{"compound": "Al7Si", "space_group": "Fm-3m", "method": "r²SCAN", "ΔEf [eV atom⁻¹]": 0.08}
{"compound": "In4LaCa3", "space_group": "R-3m", "method": "r²SCAN", "ΔEf [eV atom⁻¹]": -0.60}
{"compound": "BeTa2B2", "space_group": "P4/mbm", "method": "r²SCAN", "ΔEf [eV atom⁻¹]": -0.55}
{"compound": "Cd2Cs4GeSiTe8", "space_group": "P-42m", "method": "r2SCAN+rVV10", "ΔEf [eV atom⁻¹]": -0.77}
{"compound": "tantalum carbide", "space_group": "P63/mmc", "method": "r2SCAN+rVV10", "ΔEf [eV atom⁻¹]": -0.71, "measured": "TaC (Fm-3m): formation enthalpy -144.1 kJ/mol (298 K)"}
{"compound": "NiCoFe2", "space_group": "F-43m", "method": "r²SCAN", "ΔEf [eV atom⁻¹]": 0.01}
{"compound": "Al3Ga4Ge14P7", "space_group": "Pmm2", "method": "r²SCAN", "ΔEf [eV atom⁻¹]": -0.29}
{"compound": "AlCuLi2", "space_group": "F-43m", "method": "r²SCAN", "ΔEf [eV atom⁻¹]": -0.17}
{"compound": "Sc3P2S", "space_group": "P63/mmc", "method": "r²SCAN", "ΔEf [eV atom⁻¹]": -1.88}
{"compound": "MgNaBr3", "space_group": "R-3", "method": "r2SCAN+rVV10", "ΔEf [eV atom⁻¹]": -1.72}
{"compound": "OsLa6Te2", "space_group": "P-62m", "method": "r2SCAN+rVV10", "ΔEf [eV atom⁻¹]": -0.87}
{"compound": "Ti11Cu4S24", "space_group": "R-3", "method": "r²SCAN", "ΔEf [eV atom⁻¹]": -1.29}
{"compound": "NaSn2As2", "space_group": "R-3m", "method": "optB86b-vdW", "ΔEf [eV atom⁻¹]": -0.27}
{"compound": "Y2SrB15H2", "space_group": "I4/mmm", "method": "r²SCAN", "ΔEf [eV atom⁻¹]": -0.47}
{"compound": "actinium oxyfluoride", "space_group": "F-43m", "method": "r²SCAN", "ΔEf [eV atom⁻¹]": -4.09}
{"compound": "Nb8Zr", "space_group": "P-31m", "method": "r²SCAN", "ΔEf [eV atom⁻¹]": 0.04}
{"compound": "Rb2HTeI", "space_group": "R3m", "method": "r2SCAN+rVV10", "ΔEf [eV atom⁻¹]": -1.05}
{"compound": "In6SnO14H7", "space_group": "P1", "method": "r²SCAN", "ΔEf [eV atom⁻¹]": -1.53}
{"compound": "TaBeB", "space_group": "I-4m2", "method": "r²SCAN", "ΔEf [eV atom⁻¹]": -0.68}
{"compound": "Mn3LiGe2Te6", "space_group": "R-3m", "method": "r²SCAN", "ΔEf [eV atom⁻¹]": -0.42}
{"compound": "As2SeS2", "space_group": "C2/m", "method": "r2SCAN+rVV10", "ΔEf [eV atom⁻¹]": -0.12}
{"compound": "Ge10Te3", "space_group": "Im-3", "method": "r2SCAN+rVV10", "ΔEf [eV atom⁻¹]": 0.00}
{"compound": "CaB2C16", "space_group": "C2/m", "method": "r²SCAN", "ΔEf [eV atom⁻¹]": -0.07}
{"compound": "SnONH", "space_group": "Pnma", "method": "HSE06+D3", "ΔEf [eV atom⁻¹]": -0.79}